Computed values

Task: estimate the AM05 result for Sr₄N₂FCl (No. 166).
Answer: CBM effective mass 0.34 m0

Task: estimate the PET-OMAD-S (machine-learned potential) result for Hf2TlC (P63/mmc) (-3% uniaxial strain along [0001]).
Answer: E_strain 11.18 meV atom⁻¹ and longitudinal stress in uniaxial tension (+) or compression (−) -6.798 GPa

Q: What does GW (G0W0@r2SCAN) give for C4H10N12O8 (C2/c) (at 1.5 GPa)?
A: The calculated energy gap is 5.89 eV.

Q: What does DFT-LDA give for Au7Li (I4/mmm) (remark: doubtful: it includes the strain energy of another functional's geometry)?
A: The heat of formation is -0.17 eV atom⁻¹.

Task: estimate the HSEsol result for Pb₃Hg₃S₂Te₄ (No. 99).
Answer: calculated energy gap 0.00 eV

Task: estimate the PET-OMat-S+D3(BJ) (machine-learned potential) result for LiNbRhTl (No. 216).
Answer: polycrystalline longitudinal elastic wave velocity v_l 4.593 km s⁻¹, isotropic aggregate V_S 2.369 km s⁻¹ and θ_D from elastic constants 314.7 K

Q: What does HSE06 hybrid DFT give for RbKC₂O₂ (No. 63) (+3% [010] uniaxial strain)?
A: The calculated smallest direct gap is 3.320 eV, the E_strain is 2.995 meV atom⁻¹ and the longitudinal stress in uniaxial tension (+) or compression (−) is 1.875 GPa.

Task: estimate the DFT (PBEsol) result for HfGa₂F₈ (No. 12) (remark: doubtful).
Answer: CBM effective mass 1.04 m0

Task: estimate the r2SCAN+D3(BJ) result for TiPt₃S₃Se₅ (No. 156).
Answer: heat of formation -0.67 eV atom⁻¹

Task: estimate the DFT (PBEsol) result for Dy₂CuGa (No. 123) (-0.75% [001] uniaxial strain) (remark: not the ground state).
Answer: cell length a 3.461 angstrom, unit-cell edge length c 7.003 angstrom, D_calc 9.069 g cm⁻³, average nearest-neighbour interatomic distance 2.991 angstrom, d_min(Cu–first shell) 2.971 angstrom and longest center-to-vertex distance in the Cu coordination polyhedron 2.971 angstrom

Task: estimate the AM05 result for KRb₂Pb₂Cl₈ (No. 2) (remark: doubtful: the average over energy may be far from the value at the Fermi level itself, and can even change the other way).
Answer: D(E) averaged from about 0.4 eV below to about 0.4 eV above E_F 0.328 states/eV per atom

Q: What does DFT-LDA give for Te3Se4 (C2/m) (at 3 GPa) (remark: doubtful: it relaxed to a cell whose proportions differ from the given one's by over 8%)?
A: The D(E) averaged from about 0.2 eV below to about 0.2 eV above E_F is 0.444 states/eV per atom.